{"compound": "[MoO(OH)5]2- (solvent: water)", "system": "geometry: octahedral, multiplicity: 2", "method": "B3LYP-D4/C-PCM with 12 explicit outer waters", "average Mo=O bond length [angstrom]": 1.708, "Mo–O(H) bond length (avg.) [angstrom]": 2.070, "mean number of solute–H···OH₂ hydrogen bonds to the outer waters": 3.5, "average number of hydrogen bonds accepted from outer-sphere water molecules": 9}